DFT results

With hybrid DFT (HSE06), we obtain for Ni on Ga's site in wurtzite GaN in P63mc (charge -1, spin 1, about C1 symmetry, nucleus: Ni with 4 N at 2.01 to 2.03 Å, part of the defect and with the most spin) (remark: transition-metal guests' couplings missed their lab check; much of the isotropic part may be the PAW potential's error; the orbital term is left out, and may be large) a ⁶¹Ni A-tensor principal value (smallest in magnitude) of 29.2 MHz, a principal component of A(⁶¹Ni) with the second-largest absolute value of 44.8 MHz, a principal component of A(⁶¹Ni) with the largest absolute value of 75.5 MHz and a core spin-polarization part of the ⁶¹Ni Fermi contact interaction of 83.3 MHz.